Calculations on an H atom (neighbours Zn at 1.68 Å (which has 3 O), In at 1.92 Å (5 O); nearest O at 2.70 and 2.81 Å) at an O vacancy holding one H (charge -1; as H on metal; the missing O was bonded to 2 In and 2 Zn; nearest metals Zn at 1.9 Å, In at 2.2 Å, In at 2.3 Å, Zn at 2.3 Å and Zn at 3.0 Å) in amorphous indium gallium zinc oxide with an atomic ratio of In:Ga:Zn = 3:1:1 with r²SCAN (remark: such values missed their lab check, which had only other elements; a learned potential made the glass; it may ionize in a larger cell; metals trap two of the electrons, and in HSE06 such forms are almost never as stable as charge +1) yield a ²H quadrupole coupling constant C_Q of 0.067 MHz and an asymmetry parameter η of the electric field gradient tensor of 0.15.
With GGA-PBEsol, we obtain for wurtzite AlN with Ga on 16.7% of the cation sites and Lu on 16.7% of the cation sites (stress-free, one quasi-random Al32Ga8Lu8N48 cell, uniform polarization reversal through the layered hexagonal structure) (remark: the same calculation in r2SCAN+rVV10 missed its lab check; real films switch at far lower fields) an intrinsic switching field from the maximum slope of the energy path, forward of 23.7 MV/cm and a backward-switching intrinsic E$_c$, from the steepest gradient of the energy–polarization path of 23.9 MV/cm.